{"formula": "rhombohedral Ti₅CN₄", "sg": "R3̄m", "case": "+2% biaxial strain in the (0001) plane, other dimensions held", "xc": "GFN1-xTB (tight binding)", "strain energy per atom [meV atom⁻¹]": 14.14, "average of the two in-plane principal stresses (tension taken as positive) [GPa]": 10.08}